Zn₂Be₈Se₇S₃ [P2] by r2SCAN+rVV10, without spin-orbit coupling, over all directions -> electron band mass 0.38 m0
Li₂SrGeS₄ [I4̄2m] by r2SCAN, without spin-orbit coupling, over all directions -> electron band mass 0.46 m0
HP3-SiS₂ by r2SCAN+rVV10, without spin-orbit coupling, over all directions -> electron band mass 0.49 m0
LiMg₂(OH)₂F₃ [P3m1] by r2SCAN+rVV10, without spin-orbit coupling, over all directions -> electron band mass 0.93 m0
Li₅Ga₄Al₁₁O₁₀N₁₀ [Pmc2₁] by DFT (r2SCAN) -> electron band mass 0.37 m0
Mg35Mn4GeO40 [Cm] by r2SCAN+U, without spin-orbit coupling, over all directions -> electron band mass 15.63 m0
ZnGe₄(AsO₄)₆ [R3̄] by r2SCAN+rVV10 -> electron band mass 0.41 m0
BeGeN₂ [Pmc2₁] by HSE06 with spin-orbit coupling where it matters, over all directions -> electron band mass 0.31 m0
GaAl₃Ge₄As₄O₂₄ [P3̄] by r2SCAN+rVV10 -> electron band mass 0.35 m0
InBrCl₂ [Cccm] by r2SCAN+rVV10 -> electron band mass 0.48 m0
Ga₂Si₂O₇ [C2/c], carriers: electrons by HSE06 with spin-orbit coupling where it matters, over all directions -> electron band mass 0.41 m0
α-quartz-type GaAsO₄ by r2SCAN+rVV10 -> electron band mass 0.42 m0